First-principles data

Task: estimate the PBEsol result for orthorhombic La4CoBi2 in Cmmm.
Answer: θD^el 178.1 K

Task: estimate the PBEsol result for a neutral Pt-on-Cu antisite defect (next to 3 Cu and 9 Pt) in trigonal Pt2Cu in P3m1 (supercell of 36 atoms).
Answer: average DOS within approximately ±0.4 eV of the Fermi level 0.891 states/eV per atom

Task: estimate the PBEsol result for monoclinic RuPSe(010) in P2_1/c (8.9 Å slab).
Answer: WF 4.76 eV

Q: What does PBEsol give for hexagonal Mg3La3PdIn2 in P-62m?
A: The lowest q = 0 optical phonon frequency ν_opt (minus sign if imaginary) is 69.81 cm^-1.

Task: estimate the HSE06 result for hexagonal Nb4SnC2P(11-20) in P-6m2 (6.5 Å slab).
Answer: average DOS within approximately ±0.2 eV of the Fermi level 0.417 states/eV per atom

Task: estimate the LDA result for tetragonal CrTiZrN3(110) in I4mm (8.7 Å slab).
Answer: magnetization M 0.46 μB/atom

Q: What does r2SCAN give for Si substituting for B (site 2 of 4) in Ga3AlB4N8 in P3m1 (25% Si) (remark: doubtful: the run may have ended in a false, metastable or unconverged electronic or spin state)?
A: The mean dopant–nearest-neighbour distance is 1.720 Å.

Q: What does r2SCAN+SOC give for Y2RhPd in Fm-3m?
A: The average DOS within approximately ±0.2 eV of the Fermi level is 0.481 states/eV per atom and the mean magnitude of the group velocity on the Fermi surface is 7.002 10⁵ m/s.

Task: estimate the rVV10 result for a neutral W-on-Ta antisite defect (6-fold site) in triclinic TaWS3Te in P1 (supercell of 24 atoms).
Answer: average DOS within approximately ±0.4 eV of the Fermi level 0.398 states/eV per atom

Q: What does LDA give for rhombohedral Mo2Ru5(11-20) in R-3m (6.7 Å slab)?
A: The WF is 4.31 eV.

Q: What does PET-MAD-S 1.6 (machine-learned potential) give for a La-for-Sr substitution in rhombohedral SrMgNiGa in R3m (1 in every 8 substituted)?
A: The ΔE_sub is -0.29 eV.

Task: estimate the PBEsol+DMFT result for triclinic MnFe5 in P1.
Answer: maximum dynamically screened moment of a d shell in the paramagnetic state 0.362 Bohr magnetons, highest instantaneous on-site magnetic moment of the d electrons 2.067 Bohr magnetons and quasi-particle mass in units of the bare band mass 1.512